According to r²SCAN+rVV10 with HSE06 band edges, the magnesium vacancy in BaMgTe$_{2}$ (space group Pnma, orthorhombic) has a (-/2-) double acceptor level above the valence band of 0.65 eV and a (-/2-) double acceptor level below the conduction band of 1.30 eV.

According to r²SCAN with HSE06 band edges, interstitial H in BiScO3 (space group C2/c) has a (+/-) transition level above the valence band of 3.12 eV and a (+/-) transition level below the conduction band of 0.77 eV.